{"compound": "trigonal InScN2", "space_group": "P3m1, No. 156", "method": "PBEsol", "CBM effective mass [m_0]": 0.19}
{"compound": "hexagonal TiSiC2", "space_group": "P63mc, No. 186", "system": "-2% biaxial strain parallel to (0001)", "method": "PBEsol", "CBM effective mass [m_0]": 0.33}
{"compound": "tetragonal TaHf2LaO8", "space_group": "I-4, No. 82", "system": "lattice fixed to that of LuHf2TaO8", "method": "SCAN", "remark": "doubtful", "CBM effective mass [m_0]": 1.90}
{"compound": "trigonal TiSi2C3", "space_group": "P3m1, No. 156", "system": "(0001) in-plane biaxial strain of -4.5%, no out-of-plane cell relaxation", "method": "GLLB-SC", "CBM effective mass [m_0]": 1.01}
{"compound": "orthorhombic TaBiPb2O6", "space_group": "Amm2, No. 38", "method": "rSCAN", "CBM effective mass [m_0]": 0.55}
{"compound": "trigonal ZrHf3S4Se4", "space_group": "P3m1, No. 156", "system": "+0.8% biaxial strain parallel to (0001)", "method": "PBE", "CBM effective mass [m_0]": 0.54}
{"compound": "trigonal ZnMgSSe", "space_group": "P3m1, No. 156", "system": "-1.5% biaxial strain parallel to (0001)", "method": "PBEsol", "CBM effective mass [m_0]": 0.17}
{"compound": "monoclinic SnGeO2", "space_group": "Cm, No. 8", "method": "LDA", "CBM effective mass [m_0]": 0.43}
{"compound": "La2PbHfO6", "space_group": "R-3", "method": "r2SCAN+rVV10", "CBM effective mass [m_0]": 1.49}
{"compound": "AlB7N8", "space_group": "Cmm2", "system": "-1.5% uniaxial strain along [100]", "method": "PBE+D3(BJ)", "remark": "doubtful", "CBM effective mass [m_0]": 0.75}
{"compound": "Ga4PAsSb2", "space_group": "I-4", "method": "LDA", "CBM effective mass [m_0]": 0.04}
{"compound": "NaAuC2N2", "space_group": "R-3", "system": "-0.5% biaxial strain in the (0001) plane", "method": "r²SCAN", "CBM effective mass [m_0]": 0.25}
{"compound": "K2TeOF4", "space_group": "Cmcm", "method": "PBEsol", "CBM effective mass [m_0]": 1.39}
{"compound": "bismuth telluride", "system": "2D sheet", "method": "PBEsol", "CBM effective mass [m_0]": 0.09}
{"compound": "orthorhombic Hf2LaKO6", "space_group": "Amm2, No. 38", "method": "PBE", "remark": "doubtful", "CBM effective mass [m_0]": 0.78}
{"compound": "monoclinic CdCaCl4", "space_group": "C2/m, No. 12", "method": "PBEsol+D3", "CBM effective mass [m_0]": 0.44}
{"compound": "monoclinic silica", "space_group": "Cc, No. 9", "system": "strained +2.4% in shear between [100] and [010]", "method": "PBEsol", "CBM effective mass [m_0]": 0.56, "observed": "SiO2 (amorphous): electron mass 0.5 m_e (film, tunnelling effective mass, thermally grown thin oxide, Fowler-Nordheim tunnelling)"}
{"compound": "tetragonal HfZr3O8", "space_group": "P4/mmm, No. 123", "system": "at 1.5 gigapascals", "method": "PBE+rVV10L", "CBM effective mass [m_0]": 0.83}
{"compound": "InAlP2", "space_group": "P-4m2", "method": "PBE+D3", "CBM effective mass [m_0]": 0.15}
{"compound": "BaSr2Hf3O9", "space_group": "P4/mmm", "method": "PBEsol", "CBM effective mass [m_0]": 0.46}
{"compound": "WMoSe4", "space_group": "P-6m2", "system": "+1.2% biaxial strain in the (0001) plane", "method": "PBE+D3(BJ)", "CBM effective mass [m_0]": 0.53}
{"compound": "rhombohedral SnMg2SiO6", "space_group": "R3, No. 146", "system": "uniaxial strain ∥ [0001]: +3%", "method": "r²SCAN", "CBM effective mass [m_0]": 0.39}
{"compound": "monoclinic SnGe2N4", "space_group": "Pm, No. 6", "system": "uniaxial strain ∥ [100]: -2.25%", "method": "PBE", "CBM effective mass [m_0]": 0.18}
{"compound": "MoSeTe", "space_group": "P-6m2", "method": "LDA", "CBM effective mass [m_0]": 0.70}